DFT results

OFR2 predicts that VCuAu [Ama2] (remark: doubtful: it includes the strain energy of another functional's geometry) has a mixing enthalpy with respect to Cmcm VAu2 and Cmcm VCu2 of 3.616 meV/atom.